| Formula | Symmetry | Method | E_f [eV atom⁻¹] |
|---|---|---|---|
| Ta5W3 | P4/mmm | r2SCAN+rVV10 | -0.09 |
| HoMnGe | Pnma | DFT-r2SCAN | -0.71 |